Computed values

compound; space group; measured; theory; result
LaNiO6Te; C2; -; DFT-r2SCAN; "density 5.92 g/cm³; energy relative to competing phases -38 meV atom⁻¹; E_coh 5.03 eV/atom"
FeMnO4Si; Pnma; density 4.249 g/cm³ (olivine, 298 K, X-ray diffraction); r2SCAN+U; "density 4.27 g/cm³; energy relative to competing phases 8 meV atom⁻¹"
Ba3MgSi2O8; C2/c; -; DFT-r2SCAN; "density 5.17 g/cm³; energy relative to competing phases 4 meV atom⁻¹; E_coh 6.07 eV/atom"
NiSnS; P213; -; r2SCAN+rVV10; "density 6.91 g/cm³; energy relative to competing phases -22 meV atom⁻¹; E_coh 4.28 eV/atom; density of states at the Fermi level 0.11 per eV per atom"
AlGaO3; R32; -; r2SCAN+rVV10; "density 5.33 g/cm³; energy relative to competing phases 15 meV atom⁻¹; E_coh 5.81 eV/atom"
Rh3Y7; P63mc; -; DFT-r2SCAN; "density 5.94 g/cm³; energy relative to competing phases 6 meV atom⁻¹; E_coh 5.12 eV/atom; density of states at the Fermi level 0.62 per eV per atom"
olivine-type GeLiO4Sc; -; -; r2SCAN+rVV10; "density 4.00 g/cm³; energy relative to competing phases 17 meV atom⁻¹; E_coh 5.78 eV/atom"
Bi3O2Te3; I4/mmm; -; r2SCAN+rVV10; "density 8.19 g/cm³; energy relative to competing phases 103 meV atom⁻¹; E_coh 3.22 eV/atom"
MgInAlO4; Cmcm; -; DFT-r2SCAN; "density 4.72 g/cm³; energy relative to competing phases 113 meV atom⁻¹; E_coh 5.32 eV/atom"
Te26VZr27; P-6m2; -; DFT-r2SCAN; "density 7.40 g/cm³; energy relative to competing phases 66 meV atom⁻¹; E_coh 4.97 eV/atom; density of states at the Fermi level 0.21 per eV per atom"
Y4MgN3; P63/mmc; -; DFT-r2SCAN; "density 4.77 g/cm³; E_coh 5.52 eV/atom; density of states at the Fermi level 0.308 per eV per atom"
Ag2In2S3Se; C2; -; r2SCAN+rVV10; "density 5.15 g/cm³; energy relative to competing phases 7 meV atom⁻¹; E_coh 3.48 eV/atom"
MgRh2Ta; P4/mmm; -; DFT-r2SCAN; "density 10.92 g/cm³; energy relative to competing phases 32 meV atom⁻¹; E_coh 5.73 eV/atom; density of states at the Fermi level 0.70 per eV per atom"
Ce3Bi2S; Immm; -; DFT-r2SCAN; "density 7.51 g/cm³; energy relative to competing phases 76 meV atom⁻¹; E_coh 4.74 eV/atom; density of states at the Fermi level 0.53 per eV per atom"
CoSi2Th3; Pnma; -; DFT-r2SCAN; "density 9.56 g/cm³; energy relative to competing phases 3 meV atom⁻¹; E_coh 5.91 eV/atom; density of states at the Fermi level 0.61 per eV per atom"
C6NbZr5; C2/m; -; DFT-r2SCAN; "density 6.76 g/cm³; energy relative to competing phases -7 meV atom⁻¹; E_coh 7.67 eV/atom; density of states at the Fermi level 0.18 per eV per atom"